Simulation summary

Q: What does RPBE + Boltzmann transport give for BePd<sub>3</sub> (space group Cmcm) (remark: the same calculation in r2SCAN missed its lab check)?
A: The λ<sub>a</sub> at 295 K, electron mean free path from (ρλ)_a/ρ<sub>ph</sub>,a is 23.4 nm, the electron mean free path λ along b at 295 K, from the ρλ product and the phonon-limited resistivity is 20.4 nm, the phonon-limited electron mean free path at 295 K along the c axis, calculated as ρλ divided by the phonon-limited resistivity is 17.5 nm, the current-weighted electron mean free path along the a axis at 295 K is 24.8 nm, the current-weighted electron MFP along b at 295 K is 21.4 nm and the current-weighted average electronic mean free path in the c direction at 295 K is 18.6 nm.